{"formula": "Sb2Te3", "case": "recoiling Te atom, tetradymite structure, bonded to 6 Sb, 140-atom cell at 0 K, at r2SCAN+rVV10's lattice, kicked about 3° off [10-10], 36° from pointing at a bonded neighbour, on a line that passes 1.9 Å from the Sb atom 2.6 Å ahead, one trajectory after a recoil of 10.9 eV", "xc": "PBEsol on r²SCAN geometries", "remark": "not checked against measurements", "excess potential energy ΔE_pot over the pristine lattice at the trajectory's highest-energy snapshot [eV]": 7.30}
{"formula": "BN", "sg": "F-43m", "case": "recoiling B atom, bonded to 4 N, 184-atom cell at 0 K, kicked along [0.27 -0.77 1], 48° from pointing at a bonded neighbour, on a line that passes 0.6 Å from the B atom 2.5 Å ahead, one trajectory after a recoil of 117 eV", "xc": "r²SCAN molecular dynamics", "ΔE_pot at 23.05 fs (relative to the pristine crystal) [eV]": 75.62, "ΔE_pot at 34.4 fs (relative to the pristine crystal) [eV]": 83.57, "ΔE_pot at 51.1 fs (relative to the pristine crystal) [eV]": 68.53, "ΔE_pot at 76.34 fs (relative to the pristine crystal) [eV]": 61.29, "ΔE_pot at 114.18 fs (relative to the pristine crystal) [eV]": 51.70, "ΔE_pot at 172.81 fs (relative to the pristine crystal) [eV]": 44.11}